First-principles data

[hybrid DFT (HSE06)] α-Al2O3, chlorine–fluorine defect pair (Cl(O)–F(O)), charge -1, spin 1/2, about C1 symmetry, nucleus: Cl with 4 Al at 2.20 to 2.43 Å and 1 F at 2.37 Å, part of the defect, 2.43 Å from the atom with the most spin (remark: this charge is never the stable one; the isotropic part lacks core polarization; in a test radical the isotropic part was over 25% off the all-electron value): ³⁵Cl isotropic hyperfine coupling constant = 20.0 MHz, anisotropic ³⁵Cl hyperfine parameter b (A∥ = a + 2b) = 1.47 MHz